Q: What does PET-OMat-S (machine-learned potential) give for CoPtNi2Si4 (Pm) (uniaxially strained by -1% along [100])?
A: The atomic volume is 12.8 Å^3/atom.

Task: estimate the r2SCAN meta-GGA result for LiVSe2 (R3m) (biaxial ε∥ = -0.75%, (0001) plane).
Answer: atomic volume 16.8 Å^3/atom

Q: What does r2SCAN meta-GGA give for TaWTi3C5 (R3m)?
A: The atomic volume is 10.4 Å^3/atom.

Q: What does MACE-MPA-0 (machine-learned potential) give for IrPtGe2Si2 (R-3m)?
A: The atomic volume is 17.0 Å^3/atom.

Q: What does DFT (PBEsol) give for Zr2CoGe (P21/m) (biaxial ε∥ = -1%, (010) plane)?
A: The atomic volume is 17.1 Å^3/atom.

Q: What does DFT (PBEsol) give for Ir3Co2 (I4/mmm)?
A: The atomic volume is 12.6 Å^3/atom.

Q: What does PET-OMat-S (machine-learned potential) give for In2AlGaP2As2 (Ima2)?
A: The atomic volume is 25.0 Å^3/atom.

Task: estimate the SevenNet-l3i5+D3(BJ) (machine-learned potential) result for ZnGa2GeO6 (R3).
Answer: atomic volume 10.0 Å^3/atom

Q: What does optB88-vdW give for ZrTiCu (Cmmm)?
A: The atomic volume is 17.3 Å^3/atom.

Q: What does mBEEF give for Hf2ZrVO8 (P-42m)?
A: The atomic volume is 10.6 Å^3/atom.

Task: estimate the DFT (PBEsol) result for Ag7Cu3 (C2/m) (at a pressure of 12 GPa).
Answer: atomic volume 14.0 Å^3/atom

Q: What does DFT (PBEsol) give for cadmium metaborate (CdB2O4) (I4/m) (uniaxially strained by -3.6% along [001])?
A: The atomic volume is 9.9 Å^3/atom.

Task: estimate the r2SCAN meta-GGA result for cubic double perovskite Ba2UZnO6 (biaxial ε∥ = +3%, (001) plane).
Answer: atomic volume 15.3 Å^3/atom

Task: estimate the optB86b-vdW result for Mn2PbAl (P4/mmm).
Answer: atomic volume 16.8 Å^3/atom

Q: What does HSE06+D3 give for AsOFCl2 (P21/c) (at a pressure of 1 GPa)?
A: The atomic volume is 22.0 Å^3/atom.

Task: estimate the DFT (PBEsol) result for LaY3Hf4O14 (R-3m).
Answer: atomic volume 13.0 Å^3/atom